First-principles data

- Cd1 Hg1 Mg2 Te6 Zn2 (P2, monoclinic), (001)-plane biaxial strain: +1.2%: r2SCAN energy relative to the unstrained cell 2.194 meV/atom, mean in-plane stress, positive in tension 0.991 GPa
- alpha-SnS (Pnma, orthorhombic), biaxially strained by -2.25% in the (001) plane, cell otherwise fixed: r2SCAN energy relative to the unstrained cell 6.354 meV/atom, mean in-plane stress, positive in tension -1.850 GPa
- chalcopyrite CdSiP2, (001)-plane biaxial strain: -1.5%: r2SCAN energy relative to the unstrained cell 3.388 meV/atom, mean in-plane stress, positive in tension -1.680 GPa
- MgCdZn2S4 (R3m), -3.6% uniaxial strain along [11-20]: r2SCAN energy relative to the unstrained cell 6.504 meV/atom, uniaxial stress, positive in tension -2.699 GPa
- Mo1 N2 (P63/mmc, hexagonal), +2.4% [11-20] uniaxial strain: r2SCAN+rVV10 energy relative to the unstrained cell 7.216 meV/atom, uniaxial stress, positive in tension 10.28 GPa
- Bi1 Ca1 I6 K1 (P312, trigonal), (0001)-plane biaxial strain: +0.8%: MACE-MPA-0 (machine-learned potential) energy relative to the unstrained cell 0.398 meV/atom, mean in-plane stress, positive in tension 0.161 GPa
- Lu2RuNi3 (R-3m), -3.6% biaxial strain in the (10-10) plane, other dimensions held: PET-OMat-S (machine-learned potential) energy relative to the unstrained cell 44.41 meV/atom, mean in-plane stress, positive in tension -14.20 GPa
- Nb1 Ni2 Ti1 Zn2 (P-3m1, trigonal), [1-100] axis strained by +2%, remaining dimensions unchanged: PET-OMat-S (machine-learned potential) energy relative to the unstrained cell 4.152 meV/atom, uniaxial stress, positive in tension 4.699 GPa
- AlBN2 (P3m1), +1% biaxial strain in the (0001) plane: LDA energy relative to the unstrained cell 2.875 meV/atom, mean in-plane stress, positive in tension 5.654 GPa
- Al1 B3 N4 (Cm, monoclinic), [100] axis strained by +1.6%, remaining dimensions unchanged: GFN1-xTB (tight binding) (remark: doubtful: it relaxed to a cell whose proportions differ from the given one's by over 8%) energy relative to the unstrained cell 0.589 meV/atom, uniaxial stress, positive in tension 1.204 GPa
- Li1 Rb1 S2 Zn1 (C2/c, monoclinic), (100)-plane biaxial strain: +1.5%: r2SCAN energy relative to the unstrained cell 1.924 meV/atom, mean in-plane stress, positive in tension 0.907 GPa
- Ge1 Sb2 Se2 Te2 (R-3m, rhombohedral), (10-10)-plane biaxial strain: +2%: PET-OMat-S (machine-learned potential) energy relative to the unstrained cell 4.760 meV/atom, mean in-plane stress, positive in tension 1.295 GPa